Computed values

According to HISS, interstitial O2 in low-density a-InGaZnO4 (5.24 g/cm³) (void-adjacent site average, EF = E_CBM, vs. O2(g)) (remark: a learned potential made the glass; not checked against measurements, and a related check on crystals missed; without dispersion) has a formation energy at charge 0 of 0.08 eV, a formation energy at charge -1 of -0.66 eV and a formation energy at charge -2 of -1.36 eV.
At the ωB97X-D3(BJ) level, gaseous Hf(OMe)4(AsH3)⁺ (doublet, rearranged, cation of: (arsine)tetramethoxohafnium) shows a closest Hf-O distance of 1.902 Å and a d(Hf–As) of 2.976 Å.
According to rev-vdW-DF2, SiHCl3 adsorbed on Si-terminated Mo3Si(110) (remark: this method missed its lab check) has an adsorption energy, with more negative values meaning stronger binding of -0.49 eV and an E_f [HCl(g)/SiH4(g)/H2(g) reference] of -2.91 eV.
According to rev-vdW-DF2, C at a subsurface interstitial site of the Al/Rh-terminated RhAl(110) surface (1.3 C atoms/nm², lowest-energy site within 2.15 Å below the surface) has a smallest of the three carbon vibration frequencies in the rigid-lattice approximation of 430 cm⁻¹, a middle of the three vibrational frequencies of C (host atoms fixed) of 491 cm⁻¹ and a highest of the three C normal-mode frequencies in a rigid host of 612 cm⁻¹.
According to r2SCAN+rVV10, In+Nb co-substituted HfO2 with the tetragonal P42/nmc structure (cation-site fractions: 3.12% In, 3.12% Nb) (relaxed lattice parameters and positions (zero stress), one Hf30InNbO64 SQS, no configurational averaging) has a CN_eff(In) of 6.0, a mean bond distance of In to its bonded neighbours of 2.175 Å, a CN_eff(Hf) of 6.6, a mean bond distance of Hf to its bonded neighbours of 2.136 Å, a CN_eff(Nb) of 4.3 and a mean bond distance of Nb to its bonded neighbours of 1.923 Å.
According to r2SCAN+rVV10//rev-vdW-DF2, SiOC(CH3)(CHC(CH3)(O)) adsorbed on Si-terminated NiSi2(111) (remark: the same calculation in rev-vdW-DF2 missed its lab check) has a formation energy w.r.t. CH4(g) + H2O(g) + SiH4(g) + H2(g) of 4.25 eV.
At the ωB97M-V/SMD//B3LYP-D4 with 12 explicit outer waters plus a DLPNO-CCSD(T) correction found without them level, the aqueous equilibrium [SnCl3]⁻ + Cl⁻ ⇌ [SnCl4]²⁻ (remark: the same calculation in ωB97M-V/SMD missed its lab check; the method's mean absolute error on like measurements is 2.3 log units; a species may have a lower form) shows a log stability constant (log₁₀ K) at 25 °C of -2.5.
According to ωB97M-V/SMD//B3LYP-D4, the intermediate in the aqueous oxidation of the Si-Si bond of Si(SiH3)(OH)2-SiH3 (a cluster model of silicon) by H2O2 with HCl (3 further explicit waters, etchant at 1 mol/L, its parts already together, multistep oxidation; at this point: adduct) has a Si–Si(leaving group) Wiberg bond index of 0.92, a partial charge on the central Si from IAO population analysis of 1.04 e and a leaving-silicon IAO charge of 0.33 e.